Calculated properties

compound	space group	method	remark	result
NaHI2O6	C2/c, no. 15	r2SCAN meta-GGA	-	H quadrupolar coupling constant C_Q (absolute value) 0.040 MHz; highest nuclear quadrupole resonance frequency of hydrogen 0.032 MHz; iodine electric field gradient (V_zz) -57.1 ×10²¹ V/m²; EFG asymmetry (I) 0.29; I quadrupolar coupling constant C_Q (absolute value) 950 MHz; highest nuclear quadrupole resonance frequency of iodine 280 MHz
La3Sn2Ge2	Immm	r2SCAN meta-GGA	-	La 5d PDOS per atom integrated over occupied states 2.2; mean energy of the filled lanthanum 5d states measured from the Fermi level -1.80 eV; La 4f PDOS per atom integrated over occupied states 0.1; mean energy of the filled lanthanum 4f states measured from the Fermi level -1.43 eV; Sn 5s PDOS per atom integrated over occupied states 1.3; mean energy of the filled tin 5s states measured from the Fermi level -7.33 eV
Pt5Pd5Hf2	C2/m, no. 12	r2SCAN meta-GGA	-	Im ε_inter at ħω = 0.5 eV 72; Im ε_inter at ħω = 0.75 eV 52; Im ε_inter at ħω = 1 eV 46; Im ε_inter at ħω = 1.25 eV 36; Im ε_inter at ħω = 1.5 eV 32; Im ε_inter at ħω = 2 eV 24
Hg2SICl	C2/m	HSE06 hybrid DFT	-	calculated direct band gap 2.17 eV; bandgap calculated with spin–orbit coupling (SOC) 2.00 eV; calculated smallest direct gap including spin–orbit coupling (SOC) 2.01 eV
AuCuPdMg	F-43m, no. 216	r2SCAN meta-GGA	-	Im ε_inter at ħω = 3 eV 6.7; Im ε_inter at ħω = 5 eV 3.9
CrTiGe	I4/mmm, no. 139	r2SCAN meta-GGA	With all its spins parallel, the crystal lies 281 meV per spin above this order in r2SCAN, which is far less than in the model. So its spins don't follow the model, and none of these values can be relied on	Néel point 1810 K; mean-field transition temperature T_MF 2810 K; Curie–Weiss θ -2390 K; total magnon bandwidth W_mag 563 meV; highest magnon speed 150 km/s; smallest spin wave velocity 120 km/s
GaIn3Zn4La2	P-4m2, no. 115	r2SCAN meta-GGA	-	formation energy per atom -0.48 eV atom⁻¹
BiIn2Mg	P4/mmm, no. 123	r2SCAN+rVV10	-	Im ε_inter at ħω = 0.5 eV 48; Im ε_inter at ħω = 0.75 eV 59; Im ε_inter at ħω = 1 eV 40; Im ε_inter at ħω = 1.25 eV 39; Im ε_inter at ħω = 1.5 eV 34; Im ε_inter at ħω = 2 eV 27
C14H16N2S4	C2/c, no. 15	r2SCAN+rVV10	-	effective mass of electrons 3.70 m_0
Fe2FrTe3	Cmcm, no. 63	r2SCAN+rVV10	-	effective mass of electrons 2.70 m_0
GaY4N3	P63/mmc, no. 194	r2SCAN meta-GGA	-	real part of the dielectric constant at a wavelength of 633 nm 0.79; imaginary part of the dielectric function at 633 nm 6.3
V6PbO11	Cc, no. 9	r2SCAN+U	-	lead electric field gradient (V_zz) -20.7 ×10²¹ V/m²; EFG asymmetry (Pb) 0.18